Calculated properties

1. Al1 La2 Pd3 Si4 [P-4m2]: HISS density of states within about 0.4 eV of the Fermi energy 0.263 states/eV per atom
2. Ge3 Si2 Sn1 [P21], neutral Sn-on-Ge antisite (next to 1 Si and 3 Sn), 24-atom cell: r²SCAN density of states within about 0.4 eV of the Fermi energy 0.103 states/eV per atom
3. Mo1 S2 Se2 Ta1 [P2/m]: rVV10 density of states within about 0.4 eV of the Fermi energy 0.548 states/eV per atom, G_VRH 27.03 GPa, modulus of elasticity (Hill average) 68.87 GPa, Hill-averaged Poisson ratio 0.274
4. Ag1 Au2 Mg2 [P4/mbm], neutral Au-on-Mg antisite, 30-atom cell: GGA-PBEsol density of states within about 0.4 eV of the Fermi energy 0.291 states/eV per atom
5. Co1 Fe1 Mn1 Pt1 [P4mm]: GGA-PBEsol density of states within about 0.4 eV of the Fermi energy 1.175 states/eV per atom, electron spin polarization in an energy window around E_F 2.22 %, G_VRH 89.36 GPa, modulus of elasticity (Hill average) 229.6 GPa, stiffness matrix element C11 284.9 GPa, stiffness matrix element C12 60.71 GPa
6. Co1 F6 Ir1 [R-3]: BEEF-vdW density of states within about 0.4 eV of the Fermi energy 0.733 states/eV per atom, electron spin polarization in an energy window around E_F -56.74 %, highest spin moment of any atom 2.795 μB
7. ThCr2Si2-type GdIr2Si2: GGA-PBEsol (remark: not the ground state) density of states within about 0.4 eV of the Fermi energy 0.386 states/eV per atom, electron spin polarization in an energy window around E_F -11.64 %, highest spin moment of any atom 6.985 μB
8. Co5 Ir1 Ni4 [P3m1]: r²SCAN density of states within about 0.4 eV of the Fermi energy 0.909 states/eV per atom, electron spin polarization in an energy window around E_F -62.68 %, highest spin moment of any atom 2.070 μB
9. Bi2 La7 N2 Sb1 [I4/mmm], neutral O interstitial defect, 24-atom cell: GGA-PBEsol density of states within about 0.4 eV of the Fermi energy 0.668 states/eV per atom
10. TiHf2TaSe8 [C2/m], Te substituting for Se (next to 1 Hf and 2 Ta), 1 in 24: rVV10 density of states within about 0.4 eV of the Fermi energy 0.401 states/eV per atom
11. Mg6CrS8 [Fm-3m]: GGA-PBEsol density of states within about 0.4 eV of the Fermi energy 0.462 states/eV per atom, electron spin polarization in an energy window around E_F 53.92 %, highest spin moment of any atom 2.294 μB
12. Ti2InN MAX phase, substitutional Cr impurity at the Ti site, 1 in 16: r²SCAN density of states within about 0.4 eV of the Fermi energy 0.510 states/eV per atom, electron spin polarization in an energy window around E_F 1.51 %, total magnetic moment per cell 1.979 μB, highest spin moment of any atom 2.521 μB
13. C2 Hf3 S2 Ti1 [P3m1], substitutional B impurity at the C site (next to 3 Hf and 3 Ti), 1 in 8: r²SCAN density of states within about 0.4 eV of the Fermi energy 0.223 states/eV per atom
14. Ta2GaC MAX phase [P63/mmc], substitutional Cr impurity at the Ta site, 1 in 16: GGA-PBEsol density of states within about 0.4 eV of the Fermi energy 0.392 states/eV per atom
15. L12 Fe3Ge, substitutional Bi impurity at the Fe site, 4.17% Bi: HSE06 density of states within about 0.4 eV of the Fermi energy 0.300 states/eV per atom, electron spin polarization in an energy window around E_F -16.12 %, total magnetic moment per cell 67.38 μB, highest spin moment of any atom 3.143 μB
16. La8 P3 Se5 [R-3m]: SCAN+rVV10 density of states within about 0.4 eV of the Fermi energy 0.412 states/eV per atom
17. Ru4 Sc1 Zr3 [R-3m], substitutional Mg impurity at the Sc site, 1 in 4: r²SCAN+rVV10 density of states within about 0.4 eV of the Fermi energy 0.301 states/eV per atom
18. ruthenium(IV) oxide (RuO2) [P42/mnm], substitutional Br impurity at the O site, 1 in 16: HISS density of states within about 0.4 eV of the Fermi energy 0.120 states/eV per atom
19. Ni1 P2 Si1 [P3m1], substitutional Sn impurity at the Si site, 11.1% Sn: vdW-DF-cx (remark: doubtful: this method may have relaxed the cell to another structure than the given one) density of states within about 0.4 eV of the Fermi energy 0.360 states/eV per atom
20. C2 N3 Ta4 W1 [Cm], neutral Ta vacancy defect (next to 4 C and 2 N), 30-atom cell: r²SCAN density of states within about 0.4 eV of the Fermi energy 0.318 states/eV per atom
21. F5 Ni1 [C2/c]: r²SCAN+D3(BJ) density of states within about 0.4 eV of the Fermi energy 0.693 states/eV per atom, electron spin polarization in an energy window around E_F -73.31 %, highest spin moment of any atom 0.219 μB
22. Cu1 Pt7 [Fm-3m], substitutional Sb impurity at the Cu site, 1 in 4: rev-vdW-DF2 (remark: doubtful) density of states within about 0.4 eV of the Fermi energy 1.109 states/eV per atom
23. Al1 Co2 Cu2 Ta1 [Imm2]: GGA-PBEsol density of states within about 0.4 eV of the Fermi energy 0.766 states/eV per atom
24. Al3 Ni1 Rh1 Ru1 [P4mm], substitutional Cd impurity at the Al site (next to 6 Al, 4 Ni and 4 Ru), 1 in 12: HISS density of states within about 0.4 eV of the Fermi energy 0.189 states/eV per atom